We ran HSE on Ta substituting for Nb in a sheet of NbSn3S8 (1 in 4) (remark: doubtful) and found that its theoretical energy gap between occupied and unoccupied states is 0.000 eV.
When an arsenic-for-silicon substitution (site 1 of 8) in SnSi₈C (P1, No. 1) (sublattice concentration 1/32) is calculated with LDA, the theoretical energy gap between occupied and unoccupied states is 0.000 eV.
When a neutral indium vacancy (site 1 of 2) in In₂Ga₂S₃Te (P3m1, No. 156) (32 atoms/cell) is calculated with DSH, the theoretical energy gap between occupied and unoccupied states is 0.000 eV and the maximum local spin moment is 0.118 μ_B.
We ran SCAN+rVV10 on neutral interstitial strontium in Ba₅Sr₂Au₂ (P3̄m1, No. 164) (36 atoms/cell) and found that its theoretical energy gap between occupied and unoccupied states is 0.000 eV.
When a neutral tin vacancy in Cu₂ZnSnO₄ (C2/m, No. 12) (32 atoms/cell) is calculated with DD-RSH-CAM, the theoretical energy gap between occupied and unoccupied states is 0.346 eV, the M_tot per cell is 4 μ_B and the maximum local spin moment is 0.701 μ_B.
We ran vdW-DF3-opt2 on a cadmium-for-indium substitution (next to 2 As and 2 Sb) in In₃Al₃As₄Sb₂ (P2, No. 3) (sublattice concentration 1/6) and found that its theoretical energy gap between occupied and unoccupied states is 0.000 eV.
When neutral antisite tin on the selenium sublattice (site 1 of 2) in Tl₂Cu₂SnSe₄ (Fmm2, No. 42) (36 atoms/cell) is calculated with GGA-PBEsol, the theoretical energy gap between occupied and unoccupied states is 0.000 eV.
We ran optB88-vdW on a lead-for-aluminum substitution in ScInAlN₃ (P2/m, No. 10) (sublattice concentration 1/4) and found that its theoretical energy gap between occupied and unoccupied states is 0.000 eV.
When a neutral yttrium vacancy in YInAl₂N₄ (I4̄, No. 82) (40 atoms/cell) is calculated with HSE, the theoretical energy gap between occupied and unoccupied states is 0.822 eV, the M_tot per cell is 3 μ_B and the maximum local spin moment is 0.471 μ_B.
When a zinc-for-gallium substitution (next to 3 As and 1 Sb) in In₂GaAs₂Sb (P1, No. 1) (sublattice concentration 1/6) is calculated with HSE, the theoretical energy gap between occupied and unoccupied states is 0.000 eV.
We ran r²SCAN on Bi substituting for Zr in Ba2ZrTiO6 (P4mm) (1 in 4) and found that its theoretical energy gap between occupied and unoccupied states is 0.000 eV.
We ran r²SCAN on a beryllium-for-arsenic substitution in TaAs (I4₁md, No. 109) (sublattice concentration 1/18) and found that its theoretical energy gap between occupied and unoccupied states is 0.000 eV.
When an arsenic-for-tin substitution in Ca₆Sn₂NF (I4/mmm, No. 139) (sublattice concentration 1/6) is calculated with GGA-PBEsol, the theoretical energy gap between occupied and unoccupied states is 0.000 eV.
We ran LDA on Si substituting for N (site 3 of 7) in Y3Sc4N7 (Imm2) (1 in 14) and found that its theoretical energy gap between occupied and unoccupied states is 0.000 eV.
When a neutral selenium vacancy (site 1 of 3) in WMoSe₃Te (P6̄m2, No. 187) (48 atoms/cell) is calculated with r2SCAN+rVV10, the theoretical energy gap between occupied and unoccupied states is 0.054 eV.
We ran HSE06+D3(BJ) on Al substituting for Ga (site 3 of 5) in In3Ga5TeSe7 (P3m1) (1 in 15) and found that its theoretical energy gap between occupied and unoccupied states is 0.433 eV.